DFT results

Calculations on In3CuPd4 (P4/mmm) with PET-MAD-S 1.6 (machine-learned potential) yield a G_Hill of 25.58 GPa, an E_Hill of 71.75 GPa, a c11 of 126.7 GPa, a c12 of 119.5 GPa, a c13 of 117.3 GPa and a c33 of 143.1 GPa. Calculations on InB3As2Sb2 (C2) with PBEsol yield a G_Hill of 62.98 GPa, an E_Hill of 153.9 GPa, an ω_max(Γ) of the simulation cell of 596.8 cm-1, a Poisson's ratio from the Hill-averaged bulk and shear moduli of 0.222, a Vickers hardness (empirical model) of 9.510 GPa and a longitudinal acoustic velocity (polycrystalline average) of 5.433 km/s. With PET-OMAD-S (machine-learned potential), we obtain for MgPbSeTe (R3m) a G_Hill of 25.03 GPa, an E_Hill of 64.07 GPa, a c11 of 79.94 GPa, a c12 of 30.15 GPa, a c13 of 35.45 GPa and a c33 of 74.87 GPa. With EAM (force field), we obtain for W6TaTi (Amm2) a G_Hill of 125.7 GPa, an E_Hill of 323.4 GPa, a Poisson's ratio from the Hill-averaged bulk and shear moduli of 0.287, a longitudinal acoustic velocity (polycrystalline average) of 4.978 km/s, a transverse elastic wave velocity in the polycrystal of 2.721 km/s and a Debye temperature (elastic) of 356.4 K. Calculations on InAlTe2 (I4/mcm) with PBEsol yield a G_Hill of 18.63 GPa, an E_Hill of 46.06 GPa, a Poisson's ratio from the Hill-averaged bulk and shear moduli of 0.236, a longitudinal acoustic velocity (polycrystalline average) of 3.077 km/s, a transverse elastic wave velocity in the polycrystal of 1.808 km/s and a Debye temperature (elastic) of 194.4 K. Calculations on Cs2N3I (P4/mbm) with PBEsol yield a G_Hill of 8.35 GPa, an E_Hill of 21.10 GPa, a c11 of 26.89 GPa, a c12 of 10.50 GPa, a c13 of 9.01 GPa and a c33 of 23.65 GPa. With EAM (force field), we obtain for TiTa2W3 (Cmm2) a G_Hill of 90.79 GPa, an E_Hill of 238.8 GPa, a Poisson's ratio from the Hill-averaged bulk and shear moduli of 0.315, a longitudinal acoustic velocity (polycrystalline average) of 4.610 km/s, a transverse elastic wave velocity in the polycrystal of 2.395 km/s and a Debye temperature (elastic) of 311.5 K. Calculations on SnY2S4 (C2/m) with MACE-MPA-0 (machine-learned potential) yield a G_Hill of 22.24 GPa, an E_Hill of 58.15 GPa, a Poisson's ratio from the Hill-averaged bulk and shear moduli of 0.307, a longitudinal acoustic velocity (polycrystalline average) of 4.628 km/s, a transverse elastic wave velocity in the polycrystal of 2.440 km/s and a Debye temperature (elastic) of 270.8 K.